Simulation summary

We ran MACE-MPA-0 (machine-learned potential) on the Cu-Au-Ag compound CuAuAg₄ (C2/m) and found that its highest zone-center phonon frequency of the computed cell is 163.4 1/cm.